DFT results

1. bare Mo(110), C atom (bonded to H and 2 C, and to Mo of the surface) of intact adsorbed acetylacetone (enol), coverage 0.89 per nm²: r²SCAN ΔSCF on r²SCAN+rVV10 geometries (remark: its lab check passed, but had no case like this) binding energy Eb of the carbon 1s level with respect to the Fermi energy after calibration to one experimental line 284.17 eV
2. Si(100)-(2×1) with every dimer capped by one NH2 and one H, the NH2 groups aligned on one side of the row, C atom (bonded to 3 H and Al; one of 2 alike) of intact adsorbed AlMe2Cl, at a coverage of 0.85/nm²: HSE06 ΔSCF on r²SCAN+rVV10 geometries (remark: its lab check passed, but had no case like this) EB(C 1s) (adsorbate-free surface E_vac = 0, calibrated to one experimental line) 287.63 eV
3. AlN(0001), with NH2 on three in four of the top Al atoms and NH3 on the rest, C atom (bonded to 3 H and Al; one of 3 alike) of intact adsorbed AlMe3, coverage 1.00 per nm²: PBEsol ΔSCF on r²SCAN+rVV10 geometries (remark: its lab check passed, but had no case like this; the slab has an unscreened polarization field; the slab's own field lowers the top's lines by roughly 0.55 eV against the substrate's) EB(C 1s) (adsorbate-free surface E_vac = 0, calibrated to one experimental line) 287.12 eV
4. a-SiO2 (4.1 Si-CH3/nm²), surface C atom (bonded to 3 H, and to C of the adsorbate; 1.8 Å below the adsorbate-free surface's top heavy atom) beside reacted benzaldehyde (turned into C8H9O (with CH3 from the slab, on Si)), at a coverage of 0.69/nm²: r²SCAN ΔSCF on r²SCAN+rVV10 geometries (remark: its lab check passed, but had no case like this; one small patch, and a learned potential made the glass; other products may be lower) EB(C 1s) (adsorbate-free surface E_vac = 0, calibrated to one experimental line) 289.14 eV